ωB97M-V//ωB97X-D3(BJ) predicts that the gas-phase dissociative electron attachment e⁻ + Ni(CO)2(CNMe) → Ni(CO)2 + CNMe⁻ (as loosely held pieces) (CNMe: methyl isocyanide) (remark: not checked against measurements) has a thermodynamic energy threshold E_thr at 0 K of 1.66 eV.
PBE0-D3(BJ)//ωB97X-D3(BJ) predicts that the gas-phase ion-pair formation e⁻ + NMe2 → MeN=CH2⁺ + H⁻ + e⁻ (parent molecule: dimethylaminyl radical) (remark: not checked against measurements) has a thermodynamic energy threshold E_thr at 0 K of 9.80 eV.
B2GP-PLYP-D3(BJ)//ωB97X-D3(BJ) predicts that the gas-phase dissociative ionization e⁻ + ZnH(hmds) → ZnH⁺ + hmds + 2 e⁻ (hmds: bis(trimethylsilyl)amido) (remark: not checked against measurements) has a thermodynamic energy threshold E_thr at 0 K of 12.04 eV.
ωB97M-V//ωB97X-D3(BJ) predicts that e + WCl5(C2H4) → C2H4 + WCl5+ + 2e (dissociative ionization, gas phase) (remark: not checked against measurements) has a thermodynamic energy threshold E_thr at 0 K of 9.15 eV.
B2GP-PLYP-D3(BJ)//ωB97X-D3(BJ) predicts that the gas-phase dissociative electron attachment e⁻ + W(CO)5(NCMe) → W(CO)5⁻ + MeCN (NCMe: acetonitrile) (remark: not checked against measurements) has a thermodynamic energy threshold E_thr at 0 K of -0.51 eV.
CCSD(T)//ωB97X-D3(BJ) gives the gas-phase dissociative ionization e⁻ + AlH2F → AlH2 + F⁺ + 2 e⁻ (remark: not checked against measurements) a thermodynamic energy threshold E_thr at 0 K of 24.17 eV.
CCSD(T)//ωB97X-D3(BJ) gives the gas-phase dissociative electron attachment e⁻ + Ag(NH3) → Ag⁻ + NH3 (remark: not checked against measurements) a thermodynamic energy threshold E_thr at 0 K of -1.05 eV.
ωB97M-V//ωB97X-D3(BJ) predicts that the reaction CH2FO(g) + e⁻ → HCOF(g) + H⁻(g) (parent molecule: fluoromethoxy radical) (remark: not checked against measurements) has a thermodynamic energy threshold E_thr at 0 K of -0.31 eV.